Compound & Space group & Functional & Remark & Formation energy from the elements [eV per atom] \\
\hline
ScAg$_{2}$O$_{4}$ & #88 & PBEsol & - & -1.3 \\
Mo$_{2}$RuTe$_{4}$ & #2 & LAK & doubtful: it includes the strain energy of another functional's geometry & -0.3 \\
TaTi$_{3}$Ru$_{4}$Ni$_{4}$Pt$_{4}$ & #71 & MACE-MPA-0 (machine-learned potential) & - & -0.6 \\
In4HgTe3 & P2/c & r²SCAN & - & -0.3 \\
SrMgZn & #129 & HSE06 & doubtful: it includes the strain energy of another functional's geometry & -0.1 \\
ordered Ta$_{0.8}$Nb$_{0.2}$C & #87 & PBEsol & - & -0.7 \\
Ca$_{3}$Pd$_{4}$Sn$_{2}$ & #12 & SevenNet-l3i5 (machine-learned potential) & - & -0.8 \\
BGO (Bi$_{4}$Ge$_{3}$O$_{12}$) & - & r²SCAN+D3(BJ)-ATM & - & -1.6 \\
ordered GeSe$_{0.25}$Te$_{0.125}$S$_{0.625}$ & #8 & LDA & doubtful: it includes the strain energy of another functional's geometry & -0.3 \\
Nb$_{3}$Ir$_{5}$ & #38 & r²SCAN & - & -0.6 \\
ordered GaSi$_{0.5}$Ge$_{0.5}$O$_{3}$ & #157 & MACE-MPA-0 (machine-learned potential) & - & -2.0 \\
Mg$_{4}$ZnGa & #123 & r²SCAN+rVV10 & - & -0.1 \\